- beta-Si3N4 in P6_3/m, Ti-vacancy pair (Ti_Si–V_N), 0 charge state, spin-1/2, at the N site with 3 Si neighbors at an average distance of 1.73 Å, near-Cs symmetry: DFT-HSE06 N↑ − N↓ summed over all N atoms 0.16 electrons, N↑ − N↓ summed over all Si atoms 0.21 electrons, N↑ − N↓ summed over all Ti atoms 0.63 electrons